Calculated properties

| formula | space group | case | functional | result |
|---|---|---|---|---|
| ClHOSn | C2/m, No. 12 | - | r2SCAN+rVV10 | formation energy -1.22 eV per atom |
| As₅Sc₆Se | C2/m, No. 12 | - | r2SCAN meta-GGA | volume 20.5 Å³ per atom |
| CuGaTe₄Zn₂ | I4̄2m, No. 121 | - | r2SCAN meta-GGA | bulk modulus 52 GPa |
| LiO₂Sc | I4₁/amd, No. 141 | wavelength: 589 | HSE06 with independent particles, at long wavelengths | long-wave refractive index by independent particles on HSE06's bands 1.87; long-wave birefringence by independent particles on HSE06's bands 0.011 |
| F₄InLi | Pbcn, No. 60 | - | r2SCAN meta-GGA | lattice thermal conductivity in its best direction at 300 K by the Boltzmann equation in r2SCAN 4.24 W/(m K) |
| InTh₃ | Pm3̄m, No. 221 | (111) face | r2SCAN+rVV10 | work function 3.62 eV |
| CuGaS₄Zn₂ | I4̄2m, No. 121 | - | Boltzmann equation in r2SCAN | share of the lattice thermal conductivity that is tunnelling between modes at 300 K by the Boltzmann equation in r2SCAN 1.32 %; ratio of the best direction's lattice thermal conductivity to the worst's at 300 K by the Boltzmann equation in r2SCAN 1.05; lattice thermal conductivity in its worst direction at 300 K by the Boltzmann equation in r2SCAN 15.86 W/(m K); mean width of the phonons, as a share of their frequency, at 300 K by the Boltzmann equation in r2SCAN 2.27 %; mean lattice thermal conductivity at 300 K by the Boltzmann equation in r2SCAN 16.10 W/(m K); mean lattice thermal conductivity in r2SCAN at 300 K in grains of 20 nm 2.49 W/(m K) |
| HfMgN₂ | I4₁/amd, No. 141 | - | r2SCAN+rVV10 | density 8.65 g/cm³; energy above competing phases -158 meV/atom; cohesive energy 6.27 eV/atom |